| compound | case | theory | remark | result |
|---|---|---|---|---|
| cyclo[C(CHCH2)CHCHCHCH]* + O* → cyclo[C(CHCH)CHCHCHCH]* + OH* on Ru(10-11) | - | rev-vdW-DF2 | not checked against measurements | reaction energy at infinite separation of the adsorbed species 0.31 eV |
| clean (110) surface of molybdenum | reaction HfCp(NMe2)3 → Hf(NMe2)3* + C5H5* (HfCp(NMe2)3 = (cyclopentadienyl)tris(dimethylamido)hafnium), cell footprint 1.12 nm² | r2SCAN+rVV10 | not checked against measurements | reaction energy from the separated reactants to the adsorbed products -3.85 eV |